Computed values

CsBeAs in P4/nmm by r2SCAN+rVV10 => hole conductivity effective mass (directional harmonic mean) 0.312 m0, ΔE relative to C2/m 145.4 meV/atom
Li2PbGeSe4 in I-42m by r2SCAN => hole conductivity effective mass (directional harmonic mean) 0.580 m0
NaAg2GaCl6 in R3 by PBEsol (remark: doubtful) => hole conductivity effective mass (directional harmonic mean) 2.929 m0
LaPbO2Br in I4mm by mTASK => hole conductivity effective mass (directional harmonic mean) 2.357 m0
Cd4Sb3AsBr4 in Cm by HSE06+D3(BJ) => hole conductivity effective mass (directional harmonic mean) 0.639 m0
LuAlBr4Cl2 in C2 by GAM => hole conductivity effective mass (directional harmonic mean) 2.008 m0
RbAu3Te2 in P-3m1 by WC (remark: doubtful: it relaxed to a cell whose proportions differ from the given one's by over 8%) => hole conductivity effective mass (directional harmonic mean) 0.423 m0, Hill shear modulus 10.24 GPa, VRH-averaged elastic modulus E 26.21 GPa, elastic stiffness coefficient c11 40.67 GPa, elastic stiffness coefficient c12 21.71 GPa
Ba4SnSiSe8 in Pm by PBEsol (remark: doubtful) => hole conductivity effective mass (directional harmonic mean) 0.355 m0
Cd2AlNO2 in Cmc21 by HSE06 (remark: doubtful) => hole conductivity effective mass (directional harmonic mean) 2.570 m0
SnPbSSe in Cm by r2SCAN (remark: doubtful: the gap is so narrow that the bands may be inverted) => hole conductivity effective mass (directional harmonic mean) 0.115 m0
CsKPb2O3 in C2 by PBEsol => hole conductivity effective mass (directional harmonic mean) 0.345 m0, Hill shear modulus 9.86 GPa, VRH-averaged elastic modulus E 25.31 GPa, maximum zone-centre vibrational frequency of the computational cell 572.1 1/cm, K2Pb2O3–Cs2Pb2O3 mixing energy (I213 endmembers as reference) 13.34 meV/atom, νH 0.284
BeCdSe2 in Pmc21 by PBEsol => hole conductivity effective mass (directional harmonic mean) 0.360 m0, Hill shear modulus 26.93 GPa, VRH-averaged elastic modulus E 70.69 GPa, νH 0.312, polycrystalline P-wave velocity 4.314 km s⁻¹
CaCdNH in P63mc by LDA => hole conductivity effective mass (directional harmonic mean) 0.815 m0
ScIn4N5 in I-4m2 by r2SCAN => hole conductivity effective mass (directional harmonic mean) 0.613 m0
CdThF6 in Fm-3m by optB86b-vdW => hole conductivity effective mass (directional harmonic mean) 1.052 m0
AuTlI2Br2 in C2/c by r2SCAN+rVV10 => hole conductivity effective mass (directional harmonic mean) 1.036 m0, maximum zone-centre vibrational frequency of the computational cell 217.3 1/cm, AuTlBr4–AuTlI4 mixing energy (C2/m endmembers as reference) -2.172 meV/atom